## luzonite-type In₀.₂₅Ga₀.₇₅As (1 0 0)
r2SCAN+rVV10 results
surface energy: 1.0 J/m2

## zircon-type ScPO4 in I41/amd
an independent-particle absorption spectrum (r2SCAN, shifted to HSE06's gap) results
computed height of the onset of absorption above the band gap: 0.31 eV
birefringence at 589 nm: 0.101
refractive index at 589 nm: 1.83

## Tb₇Se₈ in Fm3̄m, no. 225
r²SCAN results
formation energy: -2.1 eV/atom

## ScHf₂Sn in Cmcm, no. 63
r²SCAN results
volume: 23 Å³/atom

## CaUO₂(SeO₃)₂ in P1̄, no. 2
HSE06+D3 results
computed band gap: 3.8 eV

## BaY2Si3O10 in P21/m
PBE0 results
remark: without LO-TO splitting
highest zone-center phonon: 1072 cm-1

## Sm₅Zn in Cmcm, no. 63
r²SCAN results
bulk modulus: 37 GPa

## Fe3Pd8 in I4/mmm
r²SCAN results
density: 10.76 g/cm³
energy above competing phases: 16 meV/atom
cohesive energy: 4.40 eV/atom
states at Fermi level: 0.60 per eV per atom

## Y2CoRu3 in R-3m
r²SCAN results
largest atomic moment: 1.60 μB
magnetisation: 0.09 T
size of the spin polarisation at Fermi level: 29 %
lead of parallel spins over the best other order: 29 meV per magnetic atom

## Ti₂NbC₃ in Immm, no. 71
r²SCAN results
shear modulus: 208 GPa
Young's modulus: 501 GPa

## rhombohedral yttrium oxide fluoride in R3̄m, no. 166
Boltzmann equation in r2SCAN results
share of the lattice thermal conductivity that is tunnelling between modes at 300 K by the Boltzmann equation in r2SCAN: 4.97 %
ratio of the best direction's lattice thermal conductivity to the worst's at 300 K by the Boltzmann equation in r2SCAN: 1.45
lattice thermal conductivity in its worst direction at 300 K by the Boltzmann equation in r2SCAN: 5.85 W/(m K)
mean width of the phonons, as a share of their frequency, at 300 K by the Boltzmann equation in r2SCAN: 2.59 %
mean lattice thermal conductivity in r2SCAN at 300 K: 7.59 W/(m K)

## VB in Pnma, spin-orbit: if heavy
r²SCAN results
resistivity at 300 K of a square wire 8 nm wide in r2SCAN, with any correction for spin-orbit coupling: 25.3 μΩ cm

## KLa₂NbO₆ in C2/m, no. 12
r²SCAN results
bulk modulus: 99 GPa

## BaLa₂O₂ in P3m1, no. 156
r²SCAN results
largest atomic moment: 0.19 μB
magnetisation: 0.00 T
size of the spin polarisation at Fermi level: 0.00 %
lead of parallel spins over the best other order: -10.3 meV per magnetic atom

## BaZrTe3 in Pnma
Boltzmann equation in the hybrid HSE06 results
remark: k-mesh untested
ratio of the best direction's lattice thermal conductivity to the worst's at 300 K by the Boltzmann equation in HSE06: 2.93
lattice thermal conductivity in HSE06 at 300 K in the worst direction: 0.68 W/(m K)
mean lattice thermal conductivity at 300 K by the Boltzmann equation in HSE06: 1.17 W/(m K)

## Mg₆GeO₈ in Fm3̄m, no. 225
HSE06 results
highest vibration at Γ, without the longitudinal shift, in HSE06: 645 cm⁻¹
strength of the strongest infrared line in HSE06: 5598 km/mol per formula unit
strength per volume of all the infrared lines in HSE06: 60.11 km/mol per Å³
share of the strongest infrared line in the strength of all, in HSE06: 63 %
frequency of the strongest infrared line in HSE06: 411 cm⁻¹